With rev-vdW-DF2, we obtain for the transfer of one nitrogen atom from adsorbed MoNCl to the Mo/N-terminated β-Mo2N(001) surface to leave adsorbed MoCl (remark: the surface itself rearranges) a length of the breaking Mo-N bond in the transition state of 2.72 Å, a ν‡ (magnitude of the imaginary frequency, fixed slab) of 93 1/cm, a Q_ads^TS (Bader, net) of -1.09 e and a ZPE difference between transition state and initial state of -0.04 eV.